Calculations on the (110) surface of TiNi2Cu (P4/mmm) (8.6 Å film) with r2SCAN+rVV10 yield an electron work function of 4.7 eV.
With PBEsol, we obtain for HfZr₂NbN₄ (P4/mmm) a bulk modulus K of 284 GPa.
Calculations on a thin (111)-oriented layer of Cs₂MnBr₆ (approximately 12 Å thick, indexed in the ordered unit cell, with Rb on the outermost Cs sites) with LDA yield an E_vac − E_VBM of 6.0 eV.
Calculations on CoPt₂Cu₄(1 0 0) (Immm) (4.0 Å thin film) with PBEsol+DMFT yield a maximum PM-phase persistent d-shell moment of 1.795 μ_B and an instantaneous d-shell moment (maximum over sites) of 1.941 μ_B.
Calculations on Cu₄Mg₂SiGeSe₇S (Pm) with LDA (remark: doubtful: it includes the strain energy of another functional's geometry) yield a Cu₄Mg₂SiGeS₈–Cu₄Mg₂SiGeSe₈ mixing energy (Amm2 endmembers as reference) of -0.308 meV per atom.
Calculations on NaLiCa₂In₂F₁₂ (P3) with TM (remark: doubtful) yield a hole effective mass m_h* harmonically averaged over directions of 6.086 m_e.
With PET-OMat-S (machine-learned potential), we obtain for BaMg (P4/mmm) a cell volume per atom of 42 Å³/atom.
Calculations on Er_{Mg} in ilmenite-type MgGeO₃ (R3̄) (1/8 substitution) with r²SCAN (remark: doubtful) yield a net magnetic moment of the simulation cell (spin only) of 2.524 μ_B and a max. atomic spin moment m_s of 2.579 μ_B.
With vdW-DF2, we obtain for LaCu₃Ge₂ (P6₃/mmc) a density of states within about 0.4 eV of the Fermi energy of 0.410 states/eV per atom.
With r2SCAN+rVV10, we obtain for Se_{O} (next to 2 Al and 1 Ti) in pseudobrookite-type Al₂TiO₅ (1/30 substitution) (remark: doubtful: the cell isn't fully relaxed) a substitution energy E_sub of 6.0 eV.
Calculations on CoPt₂Cu(112̄0) (R3̄m) (13.4 Å thin film) with PBEsol yield a surface formation energy of 2.3 J/m2.
With PBEsol, we obtain for RbNa2P (Pmmn) a bulk modulus K of 17 GPa.
With HSE06, we obtain for neutral Zn_{Sc} in ordered Mg₀.₅Zn₀.₅Sc (P4/mmm) (32-atom supercell) a density of states within about 0.4 eV of the Fermi energy of 0.633 states/eV per atom.
With r²SCAN, we obtain for a neutral K-on-Pb antisite in KPbP (P63mc) (24-atom cell, from the pure elements) a formation enthalpy of 1.4 eV.
With HISS, we obtain for CaCo₄As₂(0 0 1) (P4₂/mnm) (9.0 Å thin film) (remark: doubtful: the cells may be in different spin or electronic states, so their differences needn't come from the stated change) a magnetic moment of 1.1 μ_B/atom.
With LDA+U, we obtain for Rb2CuCl2Br2 (Cmce) a max. atomic spin moment m_s of 0.480 μ_B.